DFT results

DFT (r2SCAN) predicts that a Cr-on-Pb substitution (6-fold site) in red lead (Pb₃O₄) (1 in every 12 substituted) has a total magnetization of the cell of 2 Bohr magnetons and a maximum atom-resolved spin moment of 1.839 Bohr magnetons.
DFT (r2SCAN) gives a neutral Al monovacancy (site 5 of 6) in GaAl₆As₆Sb in R3m, no. 160 (42 atoms/cell) (remark: doubtful: the moment doesn't fit the electron count, so bands are partly filled on this k-mesh) a total magnetization of the cell of 2.11 Bohr magnetons and a maximum atom-resolved spin moment of 0.304 Bohr magnetons.